We ran GGA-PBEsol on B6PBi3Sb2 in P3m1 (remark: without LO-TO splitting) and found that its highest optical phonon frequency at Γ is 732 cm-1.
When cubic Mn₈N in No. 225 is calculated with r²SCAN (remark: doubtful), the V/N is 12.9 Å³ per atom.
When K2MnGeF6 in R-3 (-1% biaxial strain in the (0001) plane) is calculated with WC, the maximum spin magnetic moment on a single atom is 4.549 μB.
We ran r²SCAN on monoclinic AlIn₄Mg₄ in No. 8 and found that its V/N is 22.4 Å³ per atom.
When orthorhombic C₂N₂Te in No. 64 (at a pressure of 3 GPa) is calculated with HSE06+D3, the largest Te–ligand distance in the first coordination shell is 2.076 Å and the relative change in volume ΔV/V_0 is -17.78 %.
We ran DFT-LDA on orthorhombic ZnMg₃O₄ in No. 47 (-1% (100) biaxial strain) and found that its V/N is 9.1 Å³ per atom.
When Ti3NbAl8 in Cm (-1% uniaxial strain along [010]) is calculated with MACE-MPA-0 (machine-learned potential), the V/N is 15.8 Å³ per atom.
When Cu2SiP2 in I-42d is calculated with r²SCAN, the cell length a is 6.301 Å, the c is 7.867 Å, the theoretical density is 4.618 g/cm3 and the average nearest-neighbor distance ⟨d_NN⟩ is 2.253 Å.
When Sr4Hf3O10 in I4/mmm (at 5 GPa) is calculated with B3LYP, the computed band gap is 5.65 eV.
We ran HSE on orthorhombic PdSe₂ in No. 58 and found that its electronic density of states near the Fermi level (within about 0.2 eV) is 0.400 states/eV per atom.
We ran WC on rhombohedral Ga₃In₂NSb₄ in No. 160 and found that its electronic density of states near the Fermi level (within about 0.2 eV) is 0.210 states/eV per atom.
We ran MACE-MPA-0+D3(BJ) (machine-learned potential) on In2Al2Ga2Te5Se in Cm and found that its V/N is 31.0 Å³ per atom.